First-principles data

Calculations on NbGeAs in P4/nmm, no. 129 with DFT-r2SCAN yield a D(E) averaged from about 0.2 eV below to about 0.2 eV above EF of 0.289 states/eV per atom.
Calculations on SnRuLa3 in Fmmm, no. 69 with DFT-PBEsol yield a D(E) averaged from about 0.2 eV below to about 0.2 eV above EF of 1.036 states/eV per atom.
With optPBE-vdW, we obtain for Sn3Ge12Pb in P3m1, no. 156 an average volume per atom of 27.6 A^3/atom.
Calculations on C10H8Cl2CuI2N2 in P-1, no. 2 (uniaxial [100] strain of +1%) with r2SCAN+D3(BJ) yield a hole effective mass (harmonic mean over directions) of 1.962 m_e, a maximum atom-resolved spin moment of 0.594 μ_B, a strain energy per atom of 0.066 meV per atom and an applied uniaxial stress (σ > 0 for tension) of 0.138 GPa.
Calculations on AlCu2Sc2 in Immm, no. 71 with PET-OMat-S (machine-learned potential) (remark: without LO-TO splitting) yield a top zone-centre optical mode of 321 1/cm.
Calculations on 1T-zirconium ditelluride in P-3m1, no. 164 (uniaxial [11-20] strain of +2%) with rev-vdW-DF2 yield a D(E) averaged from about 0.2 eV below to about 0.2 eV above EF of 0.321 states/eV per atom, a mean Fermi speed of 4.533 10⁵ m/s, a strain energy per atom of 2.280 meV per atom and an applied uniaxial stress (σ > 0 for tension) of 1.293 GPa.
With vdW-DF2, we obtain for GaIn3Se3S in R3m, no. 160 (under +3.6% shear between [11-20] and [0001]) a me* of 0.08 m_e.
Calculations on Al8P7As in Fmm2, no. 42 with GFN1-xTB (tight binding) yield a Debye characteristic temperature from elastic data of 461.7 K.
Calculations on Li3NbO4 (lithium orthoniobate) in I-42m, no. 121 with r2SCAN-L (remark: doubtful) yield a hole effective mass (harmonic mean over directions) of 2.350 m_e.
With OFR2, we obtain for Zn4Sr2GeSi3 in P-4m2, no. 115 (under biaxial strain of +1% in the (001) plane) a D(E) averaged from about 0.2 eV below to about 0.2 eV above EF of 0.210 states/eV per atom, a strain energy per atom of 1.684 meV per atom and an average in-plane stress (tensile positive) of 1.387 GPa.
Calculations on CuKCs4O2S in P4/mmm, no. 123 with DFT-r2SCAN yield a GH of 8.53 GPa, a Young's modulus E in the Hill approximation of 22.80 GPa, an elastic stiffness c11 of 39.88 GPa, an elastic stiffness c12 of 10.60 GPa and an elastic stiffness c13 of 13.70 GPa.
Calculations on Ti2Sc2O7 in Fd-3m, no. 227 with SevenNet-l3i5 (machine-learned potential) (remark: without LO-TO splitting) yield a top zone-centre optical mode of 782 1/cm.